Computed values

Calculations on K3Mg2SbO6 (space group C2/m) with r2SCAN yield a hole mass 7° off [101] of 2.2 m_0, a hole eff. mass (b direction) of 4.3 m_0 and a hole mass 2° off [10−1] of 8.2 m_0.

With r2SCAN, we obtain for Ce2N2Te (space group I4/mmm) an energy offset between the first and second valence bands of 0.00 eV.

With r2SCAN, we obtain for NbK2CsO4 (space group I-42m, tetragonal) a mh* (ab plane) of 8.5 m_0 and a hole effective mass along c of 26 m_0.

Calculations on In5Ag4Sr2 (space group Fmmm, orthorhombic) with r2SCAN yield a ΔEf of -0.28 eV per atom.

With r2SCAN+rVV10, we obtain for InTlNa2I6 (space group R3, rhombohedral) a number of 6s electrons per thallium atom in filled states of 2.0, a thallium 6s band centre (filled states only, valence band top at zero) of -3.81 eV, a number of 6p electrons per thallium atom in filled states of 1.0, a number of 5s electrons per indium atom in filled states of 1.0, an indium 5s band centre (filled states only, valence band top at zero) of -5.59 eV and a number of 5p electrons per indium atom in filled states of 1.7.

With r2SCAN + spin-orbit coupling, we obtain for C14H8O3 (space group P21212, orthorhombic) a SOC-induced valence-band spin splitting of 0.00 meV and a conduction-band spin splitting Δc of 0.00 meV.

Calculations on Mn2Cd3Te5 (space group I-4m2, tetragonal) with r2SCAN+rVV10 shifted to the HSE06 gap yield a theoretical absorption threshold measured from the band-gap energy of 0.03 eV, a direct absorption edge (α = 10 μm⁻¹) of 2.93 eV, a linear absorption coefficient (direct transitions, 589 nm) of 0.00 per μm and an ideal solar conversion efficiency of a 0.5 micron thick PV cell without phonon-assisted absorption of 16.1 %.

Calculations on Li2Sn(OH)6·2H2O (space group P21/c, monoclinic) with HSE06 yield a theoretical electronic band gap of 6.09 eV.